Simulation summary

| crystal | space group | case | functional | remark | specific surface energy [J/m²] |
|---|---|---|---|---|---|
| Ba3Pd2Ga2 | Immm | (100) surface, 8.7 Å film | PET-MAD-S 1.6 (machine-learned potential) | - | 0.65 |
| rhombohedral MgNi$_4$P$_2$ | R$\bar{3}$m | (11$\bar{2}$0) surface plane, 5.6 Å film | r2SCAN | - | 1.49 |
| Y3Pt2AuZn3 | P-62m | (10-10) surface, 6.3 Å film | r2SCAN | - | 1.52 |
| tetragonal Heusler Rh$_2$CoSb | - | (100) surface plane, 5.9 Å film | PBEsol | - | 1.91 |
| orthorhombic La$_3$Bi$_7$ | Cmmm | (100) surface plane, 9.7 Å film | HISS | doubtful: it includes the strain energy of another functional's geometry | 0.41 |
| orthorhombic TaNb$_2$W$_2$Mo | Cmmm | (100) surface plane, 9.6 Å film | optPBE-vdW | doubtful: it includes the strain energy of another functional's geometry | 3.38 |
| monoclinic BeHg$_4$Te$_5$ | Cm | (010) surface plane, 4.5 Å film | HSE06 | - | 0.09 |
| hexagonal Ni$_3$C (trinickel carbide) | P6$_3$22 | (11$\bar{2}$0) surface plane, 9.0 Å film | PBEsol | - | 2.61 |
| tetragonal Zr$_4$RhGa | I422 | (100) surface plane, 16.6 Å film | OFR2 | doubtful: it includes the strain energy of another functional's geometry | 1.95 |
| Mg5Rh4Ga2 | P-1 | (001) surface, 22.4 Å film | r2SCAN+D3(BJ)-ATM+SOC | doubtful: it includes the strain energy of another functional's geometry | 1.87 |
| tetragonal TiMoN | I4$_1$md | (110) surface plane, 7.4 Å film | LDA | doubtful: it includes the strain energy of another functional's geometry | 3.08 |
| orthorhombic YIrSi | Pnma | (010) surface plane, 6.3 Å film | PET-OMat-S (machine-learned potential) | - | 1.60 |